crystal & space group & functional & calculated band gap [eV] \\
\hline
V4CrRu3 & P4/mmm & LDA (VWN) & 0.0 \\